- SnGeO4 (P-42_1m), (001) surface plane, 6.1 Å film: GGA-PBEsol electron affinity (EA) 6.54 eV
- CuAu-type NiPt: MACE-MPA-0 (machine-learned potential) isotropic shear modulus μ (Hill approximation) 84.78 GPa, Young's modulus (Voigt–Reuss–Hill average) 225.8 GPa
- Ag2In5 (C2/m): PW91 mean density of states in a window of roughly ±0.4 eV centred on E_F 0.420 states/eV per atom
- In2Ga2As3Sb (Pm), neutral As-on-Ga antisite (next to 4 As), 32-atom cell: PBE0 computed widest gap in the density of states around E_F 1.366 eV, computed energy gap between occupied and unoccupied states 1.366 eV
- Ba2ZrTiO6 (Fm-3m): GGA-PBEsol volume per atom 13.7 Å³ per atom
- NbMo3Te8 (Pm): LDA mean density of states in a window of roughly ±0.4 eV centred on E_F 0.355 states/eV per atom
- Mn2CoNi (P4/mmm): GGA-PBEsol volume per atom 11.5 Å³ per atom
- 1T-titanium disulfide, substitutional vanadium impurity at the Ti site, under +1% of biaxial strain in the (0001) plane, 1 in 9: rev-vdW-DF2 (remark: doubtful: the moment doesn't fit the electron count, so bands are partly filled on this k-mesh) total spin moment m_s of the cell 0.777 μ_B, maximum site-projected spin moment 0.720 μ_B
- LaNO4 (I4_1/amd), (110) surface plane, 7.5 Å film: GGA-PBE nearest-neighbor distance averaged over all atoms 1.571 angstrom, vertical distance between the film's topmost and bottommost nuclei 6.665 angstrom, shortest interatomic distance 1.328 angstrom
- Ta3Ge5Si (C2): LDA mean density of states in a window of roughly ±0.4 eV centred on E_F 0.324 states/eV per atom
- RuCoSi2 (P2_1): r²SCAN mean density of states in a window of roughly ±0.2 eV centred on E_F 0.071 states/eV per atom, spin polarisation near the Fermi level 40.29 %, maximum site-projected spin moment 0.996 μ_B
- PbSn4 (I-4m2): PET-MAD-S 1.6 (machine-learned potential) c44 21.77 GPa
- In3Se2S (Cm), ultrathin sheet, 1 layer: HSE06@PBE electron affinity (EA) 4.10 eV
- AlN (aluminum nitride), film with its surfaces parallel to the (0001) planes, about 15 Å thick, with In for the outermost Al: r2SCAN+D3(BJ) ionization potential (IP) 2.57 eV
- Rh (rhodium), (001) surface plane, 15.2 Å film: MEAM (force field) γ_surf 2.91 J m⁻²
- ZnSb2O4 (zinc antimonite) (P4_2/mbc), Cu_Zn center, 1 in 4: r2SCAN+rVV10 energy of substitution 2.00 eV
- L10 NiFe, (101) surface plane, 4.1 Å film: GGA-PBE work function φ 4.75 eV
- Ga3AsPN (P21): GGA-PBEsol volume per atom 17.3 Å³ per atom
- ZrNb3B8 (P6/mmm), neutral B interstitial, 24-atom cell: r²SCAN mean density of states in a window of roughly ±0.4 eV centred on E_F 0.277 states/eV per atom
- rock-salt scandium nitride, (110) surface plane, 16.0 Å film: GGA-PBE nearest-neighbor distance averaged over all atoms 2.170 angstrom, vertical distance between the film's topmost and bottommost nuclei 14.16 angstrom, shortest interatomic distance 2.108 angstrom
- anti-bixbyite magnesium phosphide: HSE06@PBE computed widest gap in the density of states around E_F 2.297 eV, computed energy gap between occupied and unoccupied states 2.297 eV; vs experiment: band gap = 1.6 eV (approximate value)
- YCo2B2 (I4/mmm), (101) surface plane, 13.3 Å film: PET-OMat-S (machine-learned potential) γ_surf 2.39 J m⁻²
- Ni3Al4 (C2/m): AM05 mean density of states in a window of roughly ±0.2 eV centred on E_F 0.497 states/eV per atom
- Ta2Mo2CN (I-4m2), (100) surface, 6.5 Å film: GGA-PBEsol nearest-neighbor distance averaged over all atoms 2.081 angstrom, vertical distance between the film's topmost and bottommost nuclei 4.749 angstrom, shortest interatomic distance 2.014 angstrom